rhombohedral PbBrI (No. 166), -2% isotropic strain within the (0001) plane by HSE12s → calculated band gap 2.68 eV
tetragonal Al<sub>2</sub>WMoV<sub>8</sub> (No. 139) by HSE06 → volume 13.8 Å³/atom
orthorhombic W<sub>3</sub>V<sub>5</sub> (No. 65), lattice parameters set to Ta<sub>5</sub>W<sub>3</sub> values by r2SCAN → phonon-limited resistivity at 300 K 43.9 μΩ cm
monoclinic SnRbH<sub>2</sub> (No. 5) by r2SCAN → calculated smallest direct gap 2.236 eV
ZnIn2Se4 (P-42m) by r2SCAN (remark: without LO-TO splitting) → highest zone-center phonon frequency 213 cm-1
tetragonal Sn<sub>3</sub>HfO<sub>8</sub> (No. 115) by r2SCAN → static dielectric constant 9.5
orthorhombic Hg<sub>2</sub>SSe (No. 31) by HSE06 → calculated band gap 0.00 eV
hexagonal CuPdBa<sub>2</sub>P<sub>2</sub> (No. 187) by r2SCAN+rVV10 → volume 23.6 Å³/atom